Simulation summary

crystal  symmetry  method  remark  result
Ta3V  Cmmm  r2SCAN  -  net moment 0.00 μB per atom
CrNiAg₂  P4mm, no. 99  r2SCAN  the magnetic order is undecided  largest atomic moment 3.05 μB; magnetisation 0.12 T; size of the spin polarisation at Fermi level 34 %